PET-MAD-S 1.6 (machine-learned potential) predicts that Ag<sub>3</sub>CuBr<sub>8</sub> (space group #166) has a volume per atom of 25.5 Å³ per atom.